First-principles data

Task: estimate the r²SCAN+rVV10 result for NF3 on the bare aluminum (111) surface (coverage 0.91 per nm², reacted: split into N (on Al) and 3 × F (on Al), 3 F-N bonds opened) (remark: this method missed its lab check; other products may be lower).
Answer: reactive adsorption energy from the gas (negative if exothermic) -12.93 eV

Q: What does rev-vdW-DF2//r²SCAN+rVV10 give for OH adsorbed on α-cristobalite SiO2(101) with 4.9 OCH3 per nm² (coverage 0.61 per nm², reacted: OH2 (with H from the surface, unbound)) (remark: not checked against measurements; other products may be lower)?
A: The reactive adsorption energy from the gas (negative if exothermic) is -1.41 eV.

Task: estimate the r²SCAN+rVV10 result for WCl5 adsorbed on fluorinated wurtzite ZnO(10-10), with 11.9 F per nm² (coverage 0.75 per nm², reacted: split into WOCl4 (with O from the surface, on Zn) and Cl (on Zn), 1 W-Cl bond opened) (remark: not checked against measurements; the surface is metastable, as it has a lower form; other products may be lower).
Answer: reactive adsorption energy from the gas (negative if exothermic) -2.42 eV

Task: estimate the HSE06-D3//r²SCAN+rVV10 result for SiMe3Cl adsorbed on fluorinated bixbyite In2O3(111), with 10.1 F per nm² (coverage 0.56 per nm², reacted: split into SiC3H9 (on F) and Cl (on In), 1 Si-Cl bond opened) (remark: not checked against measurements; one of several forms of this termination; other products may be lower).
Answer: reactive adsorption energy from the gas (negative if exothermic) -1.93 eV

Q: What does r²SCAN+rVV10 give for XeF2 adsorbed on bare β-Si3N4(0001) (coverage 0.67 per nm², reacted: split into Xe (on Si) and 2 × F (on Si), 2 Xe-F bonds opened) (remark: not checked against measurements; the surface is metastable, as it has a lower form)?
A: The reactive adsorption energy from the gas (negative if exothermic) is -7.87 eV.

Task: estimate the r²SCAN+rVV10 result for CO on GaN(10-10) with NH2 on all top Ga sites and H on all top N sites, one per site (coverage 1.01 per nm², reacted: CH2NO (with NH2 from the surface, on Ga)) (remark: not checked against measurements; other products may be lower).
Answer: reactive adsorption energy from the gas (negative if exothermic) -0.56 eV

Task: estimate the RPBE-D3//r²SCAN+rVV10 result for Ti(NMe2)4 adsorbed on fluorinated rutile SnO2(110), with 4.7 terminal F and 4.7 bridging F per nm² (coverage 0.78 per nm², reacted: its Ti on 2 F, rearranged, and in the adsorbate 1 Ti-N bond opened and 1 N-N bond formed) (remark: not checked against measurements; electrons probably enter the slab's conduction band, so it's sensitive to the cell and method; depends on the slab's thickness; other products may be lower).
Answer: reactive adsorption energy from the gas (negative if exothermic) -2.99 eV

Q: What does RPBE-D3//r²SCAN+rVV10 give for HBr adsorbed on bare Ge(111), with adatoms and rest atoms (2×2) (coverage 0.60 per nm², reacted: split into Br (on Ge) and H (on Ge), 1 Br-H bond opened) (remark: the same calculation in r2SCAN+rVV10 missed its lab check; other products may be lower)?
A: The reactive adsorption energy from the gas (negative if exothermic) is -1.58 eV.